RPBE on rescaled r2SCAN geometries run on Cu (space group Fm-3m), Co-H pair (Co on Cu's site and interstitial H), 108-site supercell, 1.63 Å apart, sharing 3 host neighbours, H beside 3 Cu (remark: not checked against measurements; the functionals find different magnetic states) finished: binding energy of the complex (positive if association is favoured) = 0.069 eV
rev-vdW-DF2 on r2SCAN+rVV10 geometries run on individual V atom on a free-standing 1H-MoTe2 membrane with a single-atom Mo vacancy (remark: the same calculation in r2SCAN+rVV10 missed its lab check) finished: E_ads at the most favorable site, referenced to the isolated atom, positive for binding = 9.23 eV, transition-state energy for penetration relative to the free atom = -2.71 eV, energy relative to an adatom on the pristine sheet at its deepest site = -7.22 eV, ΔETS for passing through the sheet (ref. adatom on pristine sheet) = -0.69 eV
PBEsol on rescaled r2SCAN geometries run on NiSi (space group Pnma), Ge-C pair (Ge on Si's site and C off-centre on a vacant Ni site), MnP type structure, 96-site supercell, 2.01 Å apart, on lattice sites 2.26 Å apart, sharing 1 host neighbour, C beside 3 Si and 1 Ni (remark: not checked against measurements; may include binding to the vacancy beside C) finished: binding energy of the complex (positive if association is favoured) = -0.032 eV
r²SCAN run on Ru (space group P63/mmc), Mn-Mn pair (Mn on Ru's site), supercell size 96 sites, actual separation 2.67 Å, lattice-site separation 2.65 Å, 4 shared neighboring host atoms, ↑↓ spin configuration (remark: this method missed its lab check on indium's pairs in Cu and Ag; the functionals find different magnetic states; this functional magnetizes the host in some of these cells, perhaps spuriously) finished: binding energy of the complex (positive if association is favoured) = 0.097 eV
RPBE-D3(0) on r2SCAN+rVV10 geometries run on one S atom on free-standing graphene with a four-atom hole (one C and its three neighbours) (remark: barely checked against measurements) finished: adsorption energy E_ads at the most favourable site (referenced to the free atom, positive means bound) = 4.14 eV, energy relative to an adatom on the pristine sheet, at its deepest site = -3.53 eV
RPBE on r2SCAN+rVV10 geometries run on one Re atom on free-standing monolayer h-BN with a four-atom hole (one N and its three neighbours) whose 6 rim atoms each carry one H (remark: the same calculation in r2SCAN+rVV10 missed its lab check; a lower state that displaces an atom of the sheet isn't counted) finished: E_ads at the most favorable site, referenced to the isolated atom, positive for binding = -0.16 eV, energy relative to an adatom on the pristine sheet at its deepest site = -0.01 eV
r²SCAN run on Rh (space group Fm-3m), Ti-H pair (Ti on Rh's site and interstitial H), cell with 108 lattice sites, defect–defect distance 2.07 Å, 4 bridging host atoms, H 5-fold coordinated to Rh (remark: not checked against measurements) finished: binding energy of the complex (positive if association is favoured) = 0.029 eV
PBEsol on rescaled r2SCAN geometries run on Al (space group Fm-3m), Cu-F pair (Cu on Al's site and F off-centre on a vacant Al site), supercell of 108 sites, pair distance 3.28 Å, ideal sites 3.99 Å apart, 2 shared host neighbours, F with 3 neighbouring Al (remark: the same calculation in r2SCAN missed its lab check on indium's pairs in Cu and Ag; may include binding to the vacancy beside F; may not be converged with the k-mesh) finished: binding energy of the complex (positive if association is favoured) = 0.026 eV
PBEsol on rescaled r2SCAN geometries run on Mo (space group Im-3m), Mg-C pair (Mg on Mo's site and interstitial C), cell with 108 lattice sites, defect–defect distance 3.50 Å, 2 bridging host atoms, C 6-fold coordinated to Mo (remark: not checked against measurements; the interaction reaches far, so further shells and periodic images may matter) finished: binding energy of the complex (positive if association is favoured) = 0.232 eV
r²SCAN run on Co (space group Fm-3m), Ti-N pair (Ti on Co's site and interstitial N), 108-site supercell, 3.08 Å apart, sharing 3 host neighbours, N beside 6 Co (remark: not checked against measurements; r2SCAN overstates cobalt's moment) finished: binding energy of the complex (positive if association is favoured) = 0.100 eV
HSE06+rVV10 on r2SCAN+rVV10 geometries run on one Sr atom on unsupported monolayer 1H-MoS2 with a 21.8° tilt boundary of pentagon-heptagon pairs, S-S bonded (remark: the same calculation in r2SCAN+rVV10 missed its lab check) finished: E_ads at the most favorable site, referenced to the isolated atom, positive for binding = 4.30 eV, transition-state energy for penetration relative to the free atom = 0.14 eV, energy relative to an adatom on the pristine sheet at its deepest site = -2.72 eV, ΔETS for passing through the sheet (ref. adatom on pristine sheet) = 1.72 eV
r2SCAN+rVV10 run on isolated Re atom on substrate-free 1H-MoTe2 single layer with a through-thickness Te divacancy, one Te atom missing from each face at the same lateral site (remark: this method missed its lab check) finished: E_ads at the most favorable site, referenced to the isolated atom, positive for binding = 5.74 eV, most favorable site energy measured from bulk rhenium = 2.22 eV, energy relative to an adatom on the pristine sheet at its deepest site = -4.26 eV
rev-vdW-DF2 on r2SCAN+rVV10 geometries run on one C atom on free-standing graphene with a divacancy rebuilt as three pentagons and three heptagons (remark: barely checked against measurements) finished: adsorption energy E_ads at the most favourable site (referenced to the free atom, positive means bound) = 4.36 eV, energy relative to an adatom on the pristine sheet, at its deepest site = -3.02 eV
PBEsol on rescaled r2SCAN geometries run on AlRu (space group Pm-3m), Cu-N pair (Cu on Ru's site and interstitial N), CsCl-type structure, 108-site supercell (remark: not checked against measurements) finished: Eb of the most stable configuration found (Eb > 0 for attraction) = -0.067 eV
PBEsol on rescaled r2SCAN geometries run on CuAl2 (space group I4/mcm), Ru-C pair (Ru on Cu's site and interstitial C), θ phase structure, 96-site supercell, 5.74 Å apart, sharing no host neighbours, C beside 4 Al (remark: not checked against measurements; may not be converged with the k-mesh) finished: binding energy of the complex (positive if association is favoured) = 0.001 eV